First-principles data

hexagonal-diamond Ge (P63/mmc), started as lonsdaleite by r2SCAN-L -> energy relative to the diamond structure 12.94 meV/atom